Computed values

MgCN2 (I-42d) by r2SCAN -> rms atomic displacement of magnesium per Cartesian direction at 298 K 0.116 angstrom, rms atomic displacement of carbon per Cartesian direction at 298 K 0.114 angstrom, rms atomic displacement of nitrogen per Cartesian direction at 298 K 0.132 angstrom
marcasite-type osmium diantimonide by r2SCAN -> rms atomic displacement of osmium per Cartesian direction at 298 K 0.054 angstrom, rms atomic displacement of antimony per Cartesian direction at 298 K 0.061 angstrom
Sn3W(PO4)6 (R3) by r2SCAN -> rms atomic displacement of tin per Cartesian direction at 298 K 0.068 angstrom, rms atomic displacement of tungsten per Cartesian direction at 298 K 0.062 angstrom, rms atomic displacement of phosphorus per Cartesian direction at 298 K 0.072 angstrom, rms atomic displacement of oxygen per Cartesian direction at 298 K 0.109 angstrom
InB5O8(OH)2 (C2) by r2SCAN -> rms atomic displacement of indium per Cartesian direction at 298 K 0.060 angstrom, rms atomic displacement of hydrogen per Cartesian direction at 298 K 0.132 angstrom, rms atomic displacement of boron per Cartesian direction at 298 K 0.061 angstrom, rms atomic displacement of oxygen per Cartesian direction at 298 K 0.067 angstrom
LiSr3NbO6 (R-3c) by r2SCAN -> rms atomic displacement of lithium per Cartesian direction at 298 K 0.234 angstrom, rms atomic displacement of strontium per Cartesian direction at 298 K 0.082 angstrom, rms atomic displacement of niobium per Cartesian direction at 298 K 0.070 angstrom, rms atomic displacement of oxygen per Cartesian direction at 298 K 0.106 angstrom
BaCu8P4 (I4/m) by r2SCAN -> rms atomic displacement of barium per Cartesian direction at 298 K 0.110 angstrom, rms atomic displacement of copper per Cartesian direction at 298 K 0.108 angstrom, rms atomic displacement of phosphorus per Cartesian direction at 298 K 0.083 angstrom
NaSr3NbO6 (R-3c) by r2SCAN -> rms atomic displacement of sodium per Cartesian direction at 298 K 0.101 angstrom, rms atomic displacement of strontium per Cartesian direction at 298 K 0.079 angstrom, rms atomic displacement of niobium per Cartesian direction at 298 K 0.062 angstrom, rms atomic displacement of oxygen per Cartesian direction at 298 K 0.088 angstrom
AgCuPtO4 (C2/m) by r2SCAN -> rms atomic displacement of silver per Cartesian direction at 298 K 0.095 angstrom, rms atomic displacement of copper per Cartesian direction at 298 K 0.075 angstrom, rms atomic displacement of platinum per Cartesian direction at 298 K 0.065 angstrom, rms atomic displacement of oxygen per Cartesian direction at 298 K 0.085 angstrom
BiAlIrO6 (P-31c) by r2SCAN -> rms atomic displacement of bismuth per Cartesian direction at 298 K 0.079 angstrom, rms atomic displacement of aluminum per Cartesian direction at 298 K 0.069 angstrom, rms atomic displacement of iridium per Cartesian direction at 298 K 0.059 angstrom, rms atomic displacement of oxygen per Cartesian direction at 298 K 0.082 angstrom
Ba5Al5Pb (P-6m2) by r2SCAN -> rms atomic displacement of barium per Cartesian direction at 298 K 0.130 angstrom, rms atomic displacement of aluminum per Cartesian direction at 298 K 0.114 angstrom, rms atomic displacement of lead per Cartesian direction at 298 K 0.140 angstrom
magnesium tin nitride (MgSnN2) (I-42d) by r2SCAN -> rms atomic displacement of magnesium per Cartesian direction at 298 K 0.074 angstrom, rms atomic displacement of tin per Cartesian direction at 298 K 0.064 angstrom, rms atomic displacement of nitrogen per Cartesian direction at 298 K 0.073 angstrom
Li5NCl2 (R-3m) by r2SCAN -> rms atomic displacement of lithium per Cartesian direction at 298 K 0.136 angstrom, rms atomic displacement of nitrogen per Cartesian direction at 298 K 0.090 angstrom, rms atomic displacement of chlorine per Cartesian direction at 298 K 0.114 angstrom